crystal & system & functional & on-site force constant of S (in any direction) [eV/Å²] \\
\hline
β-silicon carbide & S$_{C}$ defect, charge +2 & HSE06 & 20.4 \\